Calculated properties

crystal, space group, method, isotropic shear modulus μ (Hill approximation) [GPa], isotropic Young's modulus in the Voigt–Reuss–Hill (VRH) scheme [GPa], elastic modulus C11 [GPa], elastic modulus C12 [GPa], elastic modulus C13 [GPa], elastic modulus C33 [GPa]
MgAg2Se4, I41/a, PET-OMAD-S (machine-learned potential), 14.86, 40.63, 64.64, 29.98, 50.30, 104.0
Al8YZr3, R3m, MACE-MPA-0 (machine-learned potential), 77.58, 191.8, 224.7, 70.07, 68.54, 225.9